Relaxed structures from a DFT study of N on O's site next to Sn on Zn's site in ZnO (P63mc)

They can include metastable forms and reference structures, such as a clean host or a free molecule. Learned potentials proposed many of the starting structures, and made any amorphous part.

A periodic cell (NO69SnZn69, charge +1), relaxed in HSE06:
140
Lattice="0 11.2562 -5.221 8.1234 -8.4421 -5.221 -8.1234 -8.4421 -5.221" pbc="T T T"
O 0.003 -9.368 -13.687
O 0.01 -3.755 -13.684
Zn -1.622 -4.692 -13.057
Zn -3.241 -1.888 -13.064
Zn 0.006 -1.873 -13.051
Zn 0.001 -7.503 -13.044
Zn 1.625 -4.689 -13.036
Zn 3.246 -1.871 -13.035
O 0.008 -13.12 -11.055
O -1.618 -10.313 -11.068
O 1.629 -10.317 -11.072
O -3.237 -7.503 -11.065
O 0.007 -7.505 -11.066
O 3.245 -7.506 -11.069
O -1.621 -4.686 -11.073
O 1.626 -4.69 -11.063
O -3.249 -1.871 -11.079
O 0.004 -1.876 -11.068
O 3.247 -1.878 -11.056
O -4.871 0.937 -11.078
O -1.626 0.94 -11.075
O 1.625 0.933 -11.059
O 4.87 0.936 -11.063
Zn -1.606 -6.558 -10.455
Zn -3.239 -3.742 -10.459
Zn -1.621 -0.939 -10.455
Zn -0.064 -14.97 -10.422
Zn -1.627 -12.186 -10.447
Zn 1.625 -12.181 -10.433
Zn 0.009 -9.38 -10.442
Zn 1.63 -6.566 -10.438
Zn 3.251 -3.754 -10.437
Zn 0.004 -3.749 -10.443
Zn -4.871 -0.952 -10.442
Zn 1.624 -0.939 -10.43
Zn 4.872 -0.939 -10.442
Zn -6.493 1.806 -10.404
Zn -3.241 1.87 -10.438
Zn 0.002 1.873 -10.447
Zn 3.246 1.873 -10.433
Zn 6.489 1.869 -10.438
O -1.623 -12.198 -8.46
O 1.629 -12.195 -8.453
O -3.247 -9.383 -8.464
O 0.002 -9.38 -8.457
O 3.242 -9.384 -8.457
O -4.864 -6.589 -8.451
O -1.616 -6.558 -8.467
O 1.62 -6.564 -8.457
O 4.841 -6.566 -8.459
O -3.241 -3.75 -8.47
O 3.248 -3.751 -8.454
O -6.495 -3.734 -8.462
O 0.001 -3.75 -8.458
O 6.483 -3.721 -8.463
O -4.872 -0.932 -8.463
O -1.626 -0.94 -8.471
O 4.872 -0.929 -8.455
O -6.495 1.883 -8.456
O -3.258 1.882 -8.467
O -0.001 1.875 -8.46
O 6.506 1.875 -8.455
O -4.877 4.69 -8.452
O -1.637 4.689 -8.471
O 1.624 4.69 -8.47
O 4.877 4.684 -8.46
O 1.623 -0.937 -8.436
O 3.247 1.878 -8.438
Zn -1.632 0.937 -7.854
Zn -0.006 3.757 -7.856
Zn -4.806 -10.382 -7.823
Zn -1.606 -10.329 -7.837
Zn 1.625 -10.32 -7.824
Zn 4.855 -10.324 -7.828
Zn -3.165 -7.534 -7.822
Zn 0.012 -7.506 -7.836
Zn 3.235 -7.51 -7.829
Zn -1.617 -4.683 -7.836
Zn 1.626 -4.69 -7.839
Zn 4.877 -4.691 -7.841
Zn -4.866 -4.604 -7.829
Zn -6.501 -1.859 -7.833
Zn -3.246 -1.865 -7.837
Zn -0.011 -1.878 -7.843
Zn 3.258 -1.88 -7.846
Zn 6.5 -1.859 -7.834
Zn -4.867 0.937 -7.822
Zn 1.616 0.943 -7.835
Zn 4.881 0.94 -7.843
Zn -3.246 3.747 -7.82
Zn 3.246 3.764 -7.845
Zn -1.635 6.557 -7.838
Zn 1.623 6.554 -7.836
O -6.473 -7.519 -5.884
O -3.253 -7.509 -5.858
O -0.005 -7.508 -5.852
O -4.879 -4.698 -5.86
O -1.636 -4.694 -5.853
O 1.621 -4.692 -5.853
O 4.883 -4.697 -5.851
O -3.255 -1.88 -5.854
O -1.648 0.932 -5.88
O -0.007 3.776 -5.882
O -1.626 6.576 -5.857
O 1.624 6.574 -5.854
O 0.006 9.389 -5.862
O 3.244 -7.512 -5.843
O 6.493 -7.517 -5.832
O -0.013 -1.881 -5.843
O 3.259 -1.885 -5.845
O 1.63 0.935 -5.819
O -3.25 3.753 -5.844
O 3.248 3.766 -5.845
Zn 1.624 -0.967 -5.324
Zn 3.272 1.893 -5.323
Zn -1.617 -6.566 -5.226
Zn 1.622 -6.569 -5.233
Zn 4.863 -6.572 -5.227
Zn -4.812 -6.534 -5.179
Zn -0.006 -3.766 -5.237
Zn 3.253 -3.772 -5.241
Zn -3.248 -3.744 -5.219
Zn -4.875 -0.936 -5.22
Zn -1.64 -0.926 -5.226
Zn 4.885 -0.942 -5.236
Zn -3.255 1.875 -5.221
Zn -0.049 1.905 -5.243
Zn -1.628 4.699 -5.226
Zn 1.607 4.696 -5.228
Zn -0.004 7.497 -5.225
O 3.248 -3.768 -3.251
N -0.053 1.906 -3.259
O -3.256 -3.758 -3.239
O 0.001 -3.762 -3.249
O -1.64 -0.951 -3.237
O 1.65 -0.936 -3.23
Sn 1.564 0.972 -2.665
Zn -0.07 -1.928 -2.61
Zn -1.658 0.951 -2.618
Zn -0.028 3.774 -2.619

A periodic cell (NO69SnZn69, charge +1), relaxed in DD-r2SCAN (23.1% exact exchange):
140
Lattice="0 11.1744 -5.1763 8.0644 -8.3808 -5.1763 -8.0644 -8.3808 -5.1763" pbc="T T T"
O 0.002 -9.297 -13.57
O 0.01 -3.727 -13.565
Zn -3.218 -1.874 -12.955
Zn 0.001 -7.447 -12.932
Zn -1.61 -4.657 -12.947
Zn 1.612 -4.653 -12.921
Zn 0.005 -1.858 -12.94
Zn 3.221 -1.857 -12.921
O 0.009 -13.024 -10.959
O -1.605 -10.237 -10.972
O 1.616 -10.241 -10.977
O 0.007 -7.45 -10.969
O 3.221 -7.451 -10.972
O -3.213 -7.448 -10.968
O -1.609 -4.651 -10.978
O 1.613 -4.655 -10.963
O -3.227 -1.854 -10.985
O 0.003 -1.861 -10.972
O 3.221 -1.863 -10.957
O -4.839 0.933 -10.985
O -1.616 0.934 -10.98
O 1.612 0.927 -10.962
O 4.833 0.93 -10.966
Zn -1.615 -12.098 -10.359
Zn 0.009 -9.311 -10.353
Zn -1.594 -6.509 -10.366
Zn -3.216 -3.712 -10.372
Zn 0.002 -3.72 -10.353
Zn -4.837 -0.942 -10.355
Zn -1.611 -0.93 -10.367
Zn 4.836 -0.932 -10.352
Zn -3.221 1.857 -10.352
Zn 0 1.86 -10.357
Zn -0.061 -14.862 -10.333
Zn 1.614 -12.092 -10.345
Zn 1.617 -6.518 -10.348
Zn 3.227 -3.726 -10.346
Zn 1.61 -0.931 -10.337
Zn -6.447 1.797 -10.313
Zn 3.221 1.859 -10.34
Zn 6.442 1.855 -10.35
O -1.612 -12.109 -8.387
O 1.616 -12.106 -8.38
O -3.226 -9.314 -8.391
O 0.001 -9.312 -8.383
O 3.216 -9.316 -8.383
O -4.827 -6.539 -8.381
O -1.604 -6.508 -8.394
O 1.606 -6.515 -8.382
O 4.801 -6.517 -8.385
O -6.449 -3.706 -8.389
O -3.218 -3.721 -8.398
O 0 -3.72 -8.384
O 3.224 -3.723 -8.378
O 6.432 -3.689 -8.39
O -4.838 -0.923 -8.391
O -1.617 -0.933 -8.399
O 1.609 -0.928 -8.358
O 4.836 -0.92 -8.381
O -6.449 1.871 -8.38
O -3.237 1.87 -8.395
O -0.003 1.861 -8.385
O 3.222 1.865 -8.36
O 6.459 1.862 -8.382
O 4.841 4.65 -8.386
O -4.844 4.657 -8.375
O -1.628 4.656 -8.398
O 1.61 4.656 -8.397
Zn -4.774 -10.308 -7.76
Zn -1.597 -10.253 -7.771
Zn 1.611 -10.246 -7.756
Zn 4.818 -10.249 -7.76
Zn -3.143 -7.477 -7.759
Zn 0.009 -7.452 -7.769
Zn 3.208 -7.457 -7.761
Zn 1.613 -4.655 -7.774
Zn 4.841 -4.656 -7.775
Zn -4.83 -4.573 -7.767
Zn -1.606 -4.648 -7.77
Zn -3.225 -1.85 -7.772
Zn -0.014 -1.862 -7.774
Zn 3.234 -1.865 -7.778
Zn -6.454 -1.844 -7.768
Zn 6.452 -1.841 -7.767
Zn -4.833 0.931 -7.755
Zn -1.624 0.93 -7.791
Zn 1.603 0.938 -7.763
Zn 4.846 0.936 -7.775
Zn -3.224 3.72 -7.753
Zn -0.008 3.731 -7.793
Zn 3.22 3.738 -7.778
Zn -1.625 6.51 -7.773
Zn 1.609 6.505 -7.772
O -6.426 -7.464 -5.831
O -3.234 -7.453 -5.808
O -0.008 -7.453 -5.8
O 3.219 -7.458 -5.79
O 6.446 -7.462 -5.781
O -4.845 -4.666 -5.812
O -1.628 -4.66 -5.803
O 1.607 -4.658 -5.802
O 4.848 -4.663 -5.8
O -3.234 -1.867 -5.804
O -0.017 -1.867 -5.79
O 3.235 -1.872 -5.793
O -1.64 0.925 -5.832
O 1.617 0.929 -5.76
O -3.227 3.727 -5.791
O 3.223 3.742 -5.793
O -0.009 3.752 -5.834
O -1.616 6.531 -5.806
O 1.611 6.529 -5.804
O 0.006 9.323 -5.814
Zn 1.61 -0.963 -5.278
Zn 3.25 1.883 -5.277
Zn -1.61 -6.518 -5.184
Zn 1.608 -6.521 -5.191
Zn 4.827 -6.525 -5.183
Zn -3.228 -3.717 -5.176
Zn -0.009 -3.74 -5.195
Zn 3.229 -3.746 -5.199
Zn -4.841 -0.928 -5.176
Zn -1.632 -0.919 -5.181
Zn 4.849 -0.934 -5.192
Zn -3.233 1.862 -5.177
Zn -0.054 1.894 -5.206
Zn -1.617 4.668 -5.183
Zn 1.593 4.665 -5.185
Zn -0.005 7.447 -5.183
Zn -4.782 -6.487 -5.132
O -3.235 -3.73 -3.21
O -0.001 -3.737 -3.221
O 3.223 -3.743 -3.224
O -1.63 -0.944 -3.208
O 1.637 -0.933 -3.204
N -0.059 1.896 -3.232
Zn -0.068 -1.914 -2.593
Zn -1.653 0.943 -2.595
Sn 1.55 0.966 -2.646
Zn -0.031 3.754 -2.597
